First-principles data

Ag3Sn in Pmmn, D0a structure, axes b < c < a, in tension along [100], other stresses relaxed; r2SCAN meta-GGA; distance between the Ag-Ag neighbours that the load stretches most (at 0% tensile strain): 3.013 Å; distance between the Ag-Ag neighbours that the load stretches most (at 1% tensile strain): 3.043 Å; distance between the Ag-Ag neighbours that the load stretches most (at 2.5% tensile strain): 3.089 Å; distance between the Ag-Ag neighbours that the load stretches most (at 5% tensile strain): 3.166 Å; distance between the Ag-Ag neighbours that the load stretches most (at 7.5% tensile strain): 3.244 Å; distance between the Ag-Ag neighbours that the load stretches most (at 8.8% tensile strain): 3.284 Å